{"compound": "a-SiO2/a-InGaZnO4 stack (model 2)", "system": "added Mg atom (bonded to 5 O at 1.98 to 2.45 Å; 4.0 Å into the amorphous InGaZnO4 from the interface) at Mg on Ga's site with added H (charge 0; 4.3 Å into the amorphous InGaZnO4 from the interface) in a stack", "method": "r2SCAN ΔSCF on HSE06 geometries", "remark": "atoms' shifts narrowly missed their lab check; one small model of the interface", "Mg 2p core-level binding energy referenced to the a-InGaZnO4 VBM (calibrated against one experimental line) [eV]": 47.86}